With rSCAN, we obtain for HfTi3Sn2 (P-3m1) (P-3m1 order with 43% unlike pairs) (remark: doubtful: it includes the strain energy of another functional's geometry) a total-energy difference E − E(ordered P-6m2) of -5.936 meV per atom.
Calculations on Li2Ba2AsBi (Pmma) with BEEF-vdW (remark: doubtful: it includes the strain energy of another functional's geometry) yield a total-energy difference E − E(ordered P-6m2) of 1.080 meV per atom.